Simulation summary

Formula	System	Theory	Remark	Adsorption energy (negative if bound) [eV]
Pt(MeCp)Me3 adsorbed on hydroxylated monoclinic HfO2(-111), with 2.3 terminal OH, 2.3 bridging OH and 2.3 H2O per nm²	coverage 0.76 per nm², intact	r²SCAN+rVV10	not checked against measurements	-0.83
(3-aminopropyl)triethoxysilane adsorbed on hydroxylated α-Al2O3(0001), with 15.3 bridging OH per nm²	coverage 0.73 per nm², intact	rev-vdW-DF2//r²SCAN+rVV10	not checked against measurements	-1.30
SiH<sub>4</sub>/Si(100)-p(2×2), clean surface with buckled dimers	coverage 0.85 per nm², intact	ωB97M-V//r²SCAN+rVV10	the same calculation in r2SCAN+rVV10 missed its lab check; at best metastable, as a reacted form is lower in r2SCAN+rVV10	-0.52
SiI<sub>4</sub> on partially silylated alpha-cristobalite SiO<sub>2</sub>(101) with 2.4 OSiMe3 and 2.4 OH per nm²	coverage 0.61 per nm², intact	rev-vdW-DF2//r²SCAN+rVV10	not checked against measurements; distant slab atoms move, so it may depend on the cell's size; one of several forms of this termination	-0.45